formula, space group, method, result
orthorhombic Rb3KTe4, "Pbam, #55", "r2SCAN+rVV10 with independent particles and HSE06's gap, at long wavelengths", zero-frequency birefringence at the independent-particle level 0.592; independent-particle refractive index in the long-wavelength limit 2.34
orthorhombic TiSn3O8, "Immm, #71", r²SCAN, bulk modulus B 214 GPa
hexagonal Y2AsBr2, "P6_3/mmc, #194", "r2SCAN, with independent particles", extinction coefficient k of the film at 193 nm 1.38; optical constant n of the film at a wavelength of 193 nm 2.10
tetragonal InAl3As4, "I-42m, #121", "MPB, on r2SCAN+rVV10 with the gap of HSE06", short-wavelength limit of anomalous group-velocity dispersion in a waveguide 730 nm